Q: What does the RPA on the bulk modulus (on r²SCAN's orbitals) give for intermetallic ThPt<sub>3</sub> [Pm-3m, cubic]?
A: The bulk modulus K calculated within the RPA is 195 GPa.